DFT results

With HSE06 hybrid DFT, we obtain for pseudomorphically strained Al0.25Ga0.75As layer on GaAs(001) (interface 1) (remark: the alloy is an ordered stand-in; this method missed its lab check) a valence band offset (VBM of GaAs less that of Al0.25Ga0.75As) of 0.14 eV. Calculations on a stack of GeO2 on Ge(001) (interface 1) with r2SCAN meta-GGA (remark: one small model of the interface; the same calculation in HSE06 missed its lab check) yield a valence band edge of Ge relative to that of amorphous GeO2 of 2.88 eV and an electron barrier height from the Ge CBM to the amorphous GeO2 CBM of 0.79 eV. With HSE06 hybrid DFT, we obtain for a stack of HfO2 on In-terminated InP(001) (interface 1, the upper cation-terminated (001) face of InP against HfO2) (remark: one small model of the interface; this method missed its lab check) a VBO, InP relative to a-HfO2, Ev(InP) − Ev(a-HfO2) of 1.77 eV and a ΔEC = EC(a-HfO2) − EC(InP) of 2.47 eV. With r2SCAN meta-GGA, we obtain for a stack of HfO2 on GaN(0001) (interface 1, the Ga face, (0001), of GaN against HfO2) (remark: one small model of the interface; the same calculation in HSE06 missed its lab check) a VBO, GaN relative to a-HfO2, Ev(GaN) − Ev(a-HfO2) of 0.83 eV and a ΔEC = EC(a-HfO2) − EC(GaN) of 1.25 eV. With HSE06 on r²SCAN+rVV10 geometries, we obtain for monolayer MoSe2 on a polar monolayer of α-In2Se3-type Ga2Se3 (2×2 on √3×√3 cells, rotated by 30°, the polar layer strained to fit, the polar layer's dipole away from MoSe2, which lies on its sixfold side) (remark: not checked against measurements) a valence-band offset ΔEv (MoSe2 minus polar layer) of 0.950 eV, an Ev of MoSe2 (vacuum level below the polar layer set to zero) of -4.471 eV, a CBM offset ΔE_CBM of MoSe2 referenced to the polar layer of 1.020 eV and an E_CBM(MoSe2) − E_vac(below the polar layer) of -2.542 eV. With HSE06 hybrid DFT, we obtain for a stack of HfO2/SiO2 on Si(110) (interface 4, the lower (110) face of Si against SiO2) (remark: one small model of the interface; this method missed its lab check) a valence band edge of Si relative to that of amorphous SiO2 of 3.59 eV and an electron barrier height from the Si CBM to the amorphous SiO2 CBM of 2.75 eV. Calculations on a stack of SiO2 on relaxed Si0.75Ge0.25(001) (interface 2) with HSE06 hybrid DFT (remark: one small model of the interface; the alloy is an ordered stand-in; this method missed its lab check) yield a VBO, Si0.75Ge0.25 relative to a-SiO2, Ev(Si0.75Ge0.25) − Ev(a-SiO2) of 4.04 eV and a ΔEC = EC(a-SiO2) − EC(Si0.75Ge0.25) of 2.43 eV. Calculations on a stack of orthorhombic HfO2(100) on amorphous Al2O3 (interface 1) with TASK (remark: one small model of the interface; the same calculation in HSE06 missed its lab check) yield a valence band offset (VBM of orthorhombic HfO2 less that of amorphous Al2O3) of -0.44 eV and a conduction band offset (CBM of amorphous Al2O3 less that of orthorhombic HfO2) of 0.75 eV. With HSE06 hybrid DFT, we obtain for a layer stack of Si4O5N2 on the (001) surface of silicon (interface 2) (remark: one small model of the interface; this method missed its lab check) a valence band edge of Si relative to that of amorphous Si4O5N2 of 2.21 eV and an electron barrier height from the Si CBM to the amorphous Si4O5N2 CBM of 2.66 eV. Calculations on a stack of nitrided SiO2 on Si(110) (interface 1) with HSE06 hybrid DFT (remark: one small model of the interface; this method missed its lab check) yield a valence band edge of Si relative to that of amorphous SiO2 of 3.48 eV and an electron barrier height from the Si CBM to the amorphous SiO2 CBM of 2.87 eV. With HSE06 on r²SCAN+rVV10 geometries, we obtain for the 2D heterojunction of monolayer SnSe2 and polar α-In2Se3-structured monolayer Ga2Se3 (1×1 on 1×1 cells, the polar layer strained to fit, the polar layer's dipole away from SnSe2, which lies on its sixfold side) (remark: not checked against measurements) a valence-band offset ΔEv (SnSe2 minus polar layer) of 0.199 eV, an Ev of SnSe2 (vacuum level below the polar layer set to zero) of -5.237 eV, a CBM offset ΔE_CBM of SnSe2 referenced to the polar layer of -0.112 eV and an E_CBM(SnSe2) − E_vac(below the polar layer) of -3.754 eV. With HSE06 hybrid DFT, we obtain for a stack of Al2O3 on cation-terminated In0.5Ga0.5As(001) (interface 1, the upper cation-terminated (001) face of In0.5Ga0.5As against Al2O3) (remark: one small model of the interface; the alloy is an ordered stand-in; this method missed its lab check) a VBO, In0.5Ga0.5As relative to a-Al2O3, Ev(In0.5Ga0.5As) − Ev(a-Al2O3) of 2.36 eV and a ΔEC = EC(a-Al2O3) − EC(In0.5Ga0.5As) of 2.56 eV. With HISS, we obtain for a stack of HfO2 on GaAs(110) (interface 2, the lower (110) face of GaAs against HfO2) (remark: one small model of the interface; the same calculation in HSE06 missed its lab check) a VBO, GaAs relative to a-HfO2, Ev(GaAs) − Ev(a-HfO2) of 3.52 eV and a ΔEC = EC(a-HfO2) − EC(GaAs) of 1.22 eV. With TASK, we obtain for a stack of pseudomorphic Si0.5Ge0.5 on Si(001) (interface 2) (remark: the same calculation in HSE06 missed its lab check) a valence band offset (VBM of Si0.5Ge0.5 less that of Si) of 0.49 eV. With HISS, we obtain for a stack of Al2O3 on Ga-terminated GaSb(001) (interface 2, the lower cation-terminated (001) face of GaSb against Al2O3) (remark: one small model of the interface; the same calculation in HSE06 missed its lab check) a VBO, GaSb relative to a-Al2O3, Ev(GaSb) − Ev(a-Al2O3) of 4.43 eV and a ΔEC = EC(a-Al2O3) − EC(GaSb) of 1.20 eV. With r²SCAN+rVV10, we obtain for the 2D heterojunction of monolayer WS2 and polar α-In2Se3-structured monolayer Al2Se3 (2×2 on √3×√3 cells, rotated by 30°, the polar layer strained to fit, the polar layer's dipole away from WS2, which lies on its sixfold side) (remark: not checked against measurements) a valence-band offset ΔEv (WS2 minus polar layer) of 0.773 eV, an Ev of WS2 (vacuum level below the polar layer set to zero) of -3.866 eV, a CBM offset ΔE_CBM of WS2 referenced to the polar layer of 0.866 eV and an E_CBM(WS2) − E_vac(below the polar layer) of -1.934 eV.